| Formula | Space group | System | experimental value | Theory | Remark | Result |
|---|---|---|---|---|---|---|
| MnFe2F8 | I-42m | (101) surface, 4.3 Å film | - | PBEsol+DMFT | not the ground state | computed energy gap 5.98 eV |
| CaBiSbO4 | C2/m | - | - | GW (G0W0 from HSE06) | - | computed energy gap 3.51 eV |
| Al₃NiRh₂Zr₂Hf | #38 | - | - | r2SCAN+rVV10 | - | density of states N(E) averaged over approximately E_F ± 0.2 eV 0.478 states/eV per atom |
| Ta₂NbV₂C₅ | #166 | - | - | HISS | - | density of states N(E) averaged over approximately E_F ± 0.4 eV 0.307 states/eV per atom |
| Zn₂NiCo | #225 | substitutional Pd impurity at the Ni site (Pd_Ni), 1 in 8 | - | r2SCAN meta-GGA | - | unit-cell parameter a 5.715 angstrom; average distance from the impurity site to the 8 nearest atoms 2.528 angstrom; per-atom volume change ΔV/V_0 1.435 % |
| TiTaIr2Co4 | P4mm | Fe substituting for Ir, 1 in 8 | - | MACE-MPA-0 (machine-learned potential) | - | ΔE_sub 0.59 eV |
| Bi₃ScO₆ | #14 | neutral vacancy on the Bi sublattice (V_Bi) (6-fold site), 40-atom cell | - | r2SCAN meta-GGA | - | mean radial displacement of the defect's first coordination shell (positive outward) 0.234 angstrom; max. displacement of host atoms 1.145 angstrom |
| PtRaBr₅Cl | #8 | - | - | PET-MAD-S 1.6 (machine-learned potential) | - | largest normal-mode wavenumber at the simulation cell's Brillouin-zone center 271.0 cm⁻¹; mixing energy relative to RaPtCl₆ and RaPtBr₆ in the R3̄m structure 3.284 meV/atom |
| LaPd2Sn2 | C2/m | (010) surface, 13.6 Å film | - | GGA-PBEsol | - | density of states N(E) averaged over approximately E_F ± 0.2 eV 0.564 states/eV per atom |
| CoNb₂Si₂(100) surface | #12 | 8.4 Å film | - | GGA-PBEsol | - | E_surf 2.80 J/m^2 |
| ordered In₀.₂Ga₀.₈Sb(100) surface | #44 | 4.4 Å film | - | GGA-PBEsol | - | computed direct gap E_g,dir 1.182 eV |
| BaCu2O4 | I41/a | neutral Ba vacancy, 28-atom cell, from the pure elements | - | PBEsol+D3 | doubtful: it includes the strain energy of another functional's geometry | formation energy E_f 9.83 eV |
| MgZrRh | Pnma | (010) surface, 9.4 Å film | - | r2SCAN meta-GGA | - | E_surf 1.42 J/m^2 |
| AgAlO₂ (silver aluminate) | #122 | - | - | GGA-PBEsol | - | C44 8.17 GPa; Poisson's ratio (Hill) 0.441; v_L (polycrystal) 5.176 km s⁻¹; shear sound speed (polycrystalline) 1.682 km s⁻¹; elastic Debye temperature θ_D 245.4 K |
| chalcopyrite CdGeP2 | I-42d | Cl substituting for P, 1 in 16 | undoped CdGeP2 (chalcopyrite, I-42d): band gap 1.8 eV (298 K) | HSE06 hybrid DFT | - | computed widest gap in the density of states around E_F 1.172 eV; computed E_LUMO − E_HOMO 1.172 eV |
| Al₃Ru₂ | #139 | substitutional As impurity at the Ru site (As_Ru), 1 in 10 | - | GGA-PBEsol | - | density of states N(E) averaged over approximately E_F ± 0.4 eV 0.322 states/eV per atom |